Calculated properties

r2SCAN+rVV10 gives In3NbS6 (#166) (remark: the magnetic order is undecided) a maximum magnetic moment on an individual atom of 0.71 Bohr magnetons, a magnetization of 0.06 T, a magnitude of the spin polarization at the Fermi level of 54 % and an energy of the lowest non-ferromagnetic order relative to the ferromagnetic state of 0.0 meV per magnetic atom.

r2SCAN+U gives Ga3MnO6 (#2) a maximum magnetic moment on an individual atom of 3.34 Bohr magnetons, a magnetization of 0.00 T and an energy of the lowest non-ferromagnetic order relative to the ferromagnetic state of -11 meV per magnetic atom.